| Compound | Symmetry | Case | Functional | Remark | Result |
|---|---|---|---|---|---|
| InN (indium nitride) | - | tantalum at an interstitial site (Ta_{i}) | r2SCAN | - | Q_Bader(Ta), q = +5 2.43 e |
| fifth transition state in the aqueous cleavage of the Si-N bond of Si(NH2)2F-NHSiH3 (a cluster model of silicon nitride) by F⁻ | - | 3 further explicit waters, etchant at 1 mol/L, associative path; at this point: Si-N breaks | ωB97M-V/SMD//B3LYP-D4 | - | bond order (Wiberg) of the Si–N linkage to the departing fragment 0.18; partial charge on the central Si from IAO population analysis 1.85 e; IAO-derived partial atomic charge on the N being displaced -0.98 e |
| gaseous IrCp(OH2) | - | name: aqua(cyclopentadienyl)iridium | ωB97M-V//ωB97X-D3(BJ) | not checked against measurements; a ground state's spin is unsure | vertical ionisation energy (VIE) 5.91 eV; first adiabatic ionization energy 5.68 eV; adiabatic EA (anion relaxes to weakly associated fragments) 0.64 eV |
| bare W(110) | - | ordered monolayer of the thiol C7H8S (R-SH → RS* + ½ H2, R = benzyl), 3.54 molecules per nm², 1 per cell | rev-vdW-DF2 | this kind of calculation missed its lab check | SAM thickness (uncoated surface's top atom to molecules' top atom, H atoms excluded) 6.1 Å |
| P21/c Hf0.5Zr0.5O2 with 6.25% of the cations replaced by Y and 6.25% by Ta | - | stress-free, one quasi-random Hf14Zr14Y2Ta2O64 cell | PBEsol | not checked against measurements | tr(ε∞)/3 5.14 |
| the gas-phase ion-pair formation e⁻ + HOI → OH⁻ + I⁺ + e⁻ | - | - | PBE0-D3(BJ)//ωB97X-D3(BJ) | not checked against measurements | thermochemical onset at 0 K 10.73 eV |
| the reaction AlClI3* → AlClI2* + I* on Al-terminated Al3Ti(110) | - | - | r2SCAN+rVV10//rev-vdW-DF2 | the same calculation in rev-vdW-DF2 missed its lab check; a bond is so stretched that an adsorbate may be little more than its pieces; further bonds break past the saddle | forward activation barrier from the adsorbed reactant 0.02 eV |
| Ta | Im-3m | under a constant hydrostatic pressure of 8 GPa, in tension along [111], other stresses relaxed, stress and strain counted from the hydrostatic state | PBEsol | - | true stress at 15% tensile strain 20.0 GPa; true stress at 17.5% tensile strain 23.0 GPa; true stress at 20% tensile strain 25.9 GPa |